Computed values

Within HSE06, PbCs₂Br₄ (C2/m, #12) is found to have a formation energy of -1.6 eV/atom.
Mo₂Ti (P3̄m1, #164) was studied in HSE06, where its calculated band gap equals 0.0 eV.
Within PBEsol, In₃CuLa (Fmm2, #42) is found to have a volume of 23 Å³/atom.
A neutral Al-on-Hf antisite (6-fold site) in Hf2Al2Si2C5 (R3m) (44-atom cell, from the pure elements) was studied in r2SCAN, where its formation energy equals 2.9 eV.